Computed values

DFT-r2SCAN gives Ru2GaSn (space group Fm-3m, no. 225) a nearest neighbours (Ru–Ga) of 2.69 Å and a nearest neighbours (Ru–Sn) of 2.69 Å. DFT-r2SCAN predicts that LiGdS2 (space group R-3m, no. 166) has an electrons per atom (filled shells, Gd 5d) of 1.8, an electrons per atom (filled shells, Gd 4f) of 7.1, a band centre from the valence band top (filled shells, Gd 4f) of -3.89 eV, an electrons per atom (filled shells, S 3p) of 4.9 and a band centre from the valence band top (filled shells, S 3p) of -1.70 eV. DFT-r2SCAN gives Sc6AgC3 (space group P21/m) a nearest neighbours (Sc–C) of 2.24 Å and a nearest neighbours (Sc–Ag) of 2.69 Å. DFT-r2SCAN predicts that ScPd4Sn (space group C2/m, no. 12) has an energy of formation of -0.71 eV/atom.